HSE06+SOC predicts that free carriers (electrons) in trigonal ordered CuGa$_{0.5}$Al$_{0.5}$O$_{2}$ in No. 164 has a peak thermoelectric power factor per relaxation time at room temperature of 3.1 ×10¹⁰ W/(m K² s), a peak thermoelectric power factor per relaxation time at 600 K of 8.3 ×10¹⁰ W/(m K² s) and a peak thermoelectric power factor per relaxation time at 900 K of 14 ×10¹⁰ W/(m K² s). HSE06+SOC gives p-type conduction in monoclinic Ta$_{2}$PdSe$_{6}$ in No. 12 a peak thermoelectric power factor per relaxation time at room temperature of 1.1 ×10¹⁰ W/(m K² s), a peak thermoelectric power factor per relaxation time at 600 K of 1.5 ×10¹⁰ W/(m K² s) and a peak thermoelectric power factor per relaxation time at 900 K of 1.0 ×10¹⁰ W/(m K² s). r2SCAN+SOC predicts that electrons in pyrochlore Lu2Ti2O7 in Fd-3m has a max. power factor/τ (Seebeck magnitude ≥ 100 μV/K, T = 300 K) of 7.6 ×10¹⁰ W/(m K² s). HSE06+SOC predicts that holes in Na2B2O4(OH)4·6H2O in P-1 (remark: The holes are so heavy that they may hop rather than move in bands, which the calculation assumes) has a peak thermoelectric power factor per relaxation time at room temperature of 3.8 ×10¹⁰ W/(m K² s), a peak thermoelectric power factor per relaxation time at 600 K of 2.5 ×10¹⁰ W/(m K² s) and a peak thermoelectric power factor per relaxation time at 900 K of 2.0 ×10¹⁰ W/(m K² s). r2SCAN+SOC gives p-type conduction in tetragonal BeCdGe$_{2}$P$_{4}$ in No. 82 a max. power factor/τ (Seebeck magnitude ≥ 100 μV/K, T = 300 K) of 9.9 ×10¹⁰ W/(m K² s) and a max. power factor/τ (Seebeck magnitude ≥ 100 μV/K, T = 600 K) of 44 ×10¹⁰ W/(m K² s). r2SCAN+SOC gives p-type conduction in rhombohedral ordered MgTe$_{0.75}$Se$_{0.25}$ in No. 160 a peak thermoelectric power factor per relaxation time at room temperature of 4.2 ×10¹⁰ W/(m K² s), a peak thermoelectric power factor per relaxation time at 600 K of 14 ×10¹⁰ W/(m K² s) and a peak thermoelectric power factor per relaxation time at 900 K of 27 ×10¹⁰ W/(m K² s). r2SCAN+SOC gives electrons in LuSF in R-3m a peak thermoelectric power factor per relaxation time at room temperature of 12 ×10¹⁰ W/(m K² s), a peak thermoelectric power factor per relaxation time at 600 K of 32 ×10¹⁰ W/(m K² s) and a peak thermoelectric power factor per relaxation time at 900 K of 57 ×10¹⁰ W/(m K² s). r2SCAN+SOC gives free carriers (electrons) in monoclinic Cu$_{2}$HgIn$_{2}$S$_{5}$ in No. 8 (remark: The undoped crystal's own electrons and holes change the coefficient by 10 μV/K or more up to 10¹⁸ per cm³ at 300 K, up to 10¹⁹ at 600 K and up to 10¹⁹ at 900 K, and the second set's often at heavier doping and lower temperature too. Those values hang on the gap, and on giving electrons and holes the same relaxation time. r2SCAN usually makes a gap too narrow. HSE06 gives these bands a gap of 0.75 eV) a peak thermoelectric power factor per relaxation time at room temperature of 0.76 ×10¹⁰ W/(m K² s), a peak thermoelectric power factor per relaxation time at 600 K of 2.7 ×10¹⁰ W/(m K² s) and a peak thermoelectric power factor per relaxation time at 900 K of 5.5 ×10¹⁰ W/(m K² s).